Calculated properties

With r2SCAN meta-GGA, we obtain for ScCoIrGa (F-43m) a density of states at the Fermi level with spin-orbit coupling of 0.29 per eV per atom.

With r2SCAN meta-GGA, we obtain for Ir2TiSn (I4/mmm) a bare Drude plasma energy of 2.83 eV, a smallest principal value of unscreened ħω_p of 1.91 eV, a lowest volume plasmon energy Ep of 15.22 eV, a fraction of incident sunlight absorbed by an opaque specimen of 47 %, a T_lum (film thickness 10 nm) of 17 % and a bandwidth of hyperbolic dispersion of 0.00 eV.